First-principles data

Compound & Case & Method & Remark & Energy relative to F on the surface [eV] \\
\hline
fluorine interstitial in the subsurface region of PtSi(011) (Si-terminated) & axes b < a < c, the most weakly bound atom of an adsorbed layer of 5.1 F atoms/nm² (4 per cell), with the others left on the surface, most stable site up to 2.37 Å deep & rev-vdW-DF2 & this method missed its lab check on pure metals & 3.31 \\